Simulation summary

Nb2Ge (Pnma) by r2SCAN meta-GGA → K0 188 GPa
NbRhCuIn (F-43m) by r2SCAN meta-GGA → average Nb Bader charge 1.17 e, average Rh Bader charge -1.18 e, average Cu Bader charge -0.28 e, average In Bader charge 0.28 e
Ca3Pt3CuAs4 (Pmmm) by r2SCAN meta-GGA → mean ε2 over 800–2500 nm (interband only, no Drude term) 21
Zr2Se (C2/m) by r2SCAN meta-GGA → average Zr Bader charge 0.67 e, average Se Bader charge -1.33 e
Mg4Pd5Sn6 (R3m) by r2SCAN meta-GGA → average Bader volume of Mg 6.6 Å^3, average Bader volume of Pd 26.7 Å^3, average Bader volume of Sn 26.3 Å^3
Nb3SiN (Cmcm) by r2SCAN meta-GGA → ρλ product along the least favorable axis 36.6 ×10⁻¹⁶ Ω m²
CrIrO4 (I41md) by r2SCAN+U → largest sphere-integrated spin magnetic moment 2.19 μB, min E(other magnetic orders) − min E(altermagnetic orders) -77 meV per magnetic atom
C11H15N3O6S (P21) by r2SCAN+rVV10 → principal component of the electric field gradient at the sulfur site -2.28 ×10²¹ V/m², sulfur electric field gradient (EFG) asymmetry parameter 0.07, magnitude of e²qQ/h at the S site 3.82 MHz, highest ν_NQR(S) 1.91 MHz
BaNiIrO6 (P312) by r2SCAN+U → ΘCW -54 K
Li3Mg2F7 (Cmc21) by r2SCAN meta-GGA → average Bader volume of Li 3.1 Å^3, average Bader volume of Mg 4.4 Å^3, average Bader volume of F 14.1 Å^3
CsGaSe2-mC64 (C2/c) by r2SCAN+rVV10 → electron band mass 0.27 mₑ
C4H7AsO2S2 (Fdd2) by r2SCAN+rVV10 → number of 2p electrons per carbon atom in filled states 2.8, barycentre of the filled part of the C 2p band referenced to the valence band edge Ev -5.64 eV, number of 1s electrons per hydrogen atom in filled states 0.6, barycentre of the filled part of the H 1s band referenced to the valence band edge Ev -5.85 eV, number of 4s electrons per arsenic atom in filled states 1.7, barycentre of the filled part of the As 4s band referenced to the valence band edge Ev -9.18 eV